antiperovskite Sc3SnC by r2SCAN, for the best-conducting or the mean polarisation -> photon energy at which transitions between bands give an ε2 of 1 for the best-conducting or the mean polarisation 0.90 eV, energy of the lowest plasmon for the best-conducting or the mean polarisation 0.65 eV
rhombohedral Li4CuH3 (space group No. 166) by r2SCAN, for the best-conducting or the mean polarisation -> photon energy at which transitions between bands give an ε2 of 1 for the best-conducting or the mean polarisation 0.65 eV, energy of the lowest plasmon for the best-conducting or the mean polarisation 2.42 eV
hexagonal BaThPd2P2 (space group No. 194) by r2SCAN, for the best-conducting or the mean polarisation -> photon energy at which transitions between bands give an ε2 of 1 for the best-conducting or the mean polarisation 0.40 eV
trigonal Hg3SbF6 (space group No. 164) by r2SCAN+rVV10, for the best-conducting or the mean polarisation -> photon energy at which transitions between bands give an ε2 of 1 for the best-conducting or the mean polarisation 1.40 eV, energy of the lowest plasmon for the best-conducting or the mean polarisation 1.27 eV